Formula & Symmetry & System & Theory & Remark & Mean atomic volume [Å³/atom] \\
\hline
Pt2Si3 & P63/mmc & +3% biaxial strain in the (10-10) plane & MS1 & - & 16.2 \\
Mg3In2Sn3 & Immm & - & PBEsol & - & 23.7 \\
Fe4 Sn1 Ti3 & P4/mmm & - & SevenNet-l3i5 (machine-learned potential) & - & 13.4 \\
ordered Ta$_{0.5}$Nb$_{0.5}$N & Imm2 & +0.8% biaxial strain in the (001) plane & r²SCAN & - & 11.0 \\
K2 Se1 Sn1 Te1 & P2$_{1}$/m & +2.25% uniaxial strain along [010] & r²SCAN & - & 39.9 \\
GeH4 & C2/c & - & r²SCAN+rVV10 & doubtful: two programs disagree under rev-vdW-DF2 & 11.9 \\
C2 Ca1 O6 Pb1 & R$\bar{3}$ & - & MACE-MPA-0 (machine-learned potential) & - & 14.0 \\
Ni2 Sn2 V1 Y1 & R3m & - & r²SCAN & - & 18.9 \\
Ag2 Cl6 Zr1 & R$\bar{3}$ & - & LDA & - & 22.2 \\
N5 Nb3 Ta1 V1 & Cm & - & PET-OMAD-S (machine-learned potential) & - & 10.3 \\
orthorhombic MnAl$_{6}$ & - & -0.8% uniaxial strain along [010] & r²SCAN & - & 14.9 \\
In3 O6 Sn2 Ti1 & C2/c & - & r²SCAN & - & 15.2 \\